{"formula": "Ru(EtCp)(dmpd) adsorbed on Ru(0001) precovered with 5.0 H per nm²", "case": "1.59 nm² cell, dmpd: 2,4-dimethylpentadienyl", "xc": "r2SCAN+rVV10//rev-vdW-DF2", "remark": "the same calculation in rev-vdW-DF2 missed its lab check on clean surfaces; the search may have missed a lower arrangement of the layer", "adsorption energy (negative if bound) [eV]": -1.79, "change in adsorption energy from the clean surface (positive if weaker) [eV]": 0.14}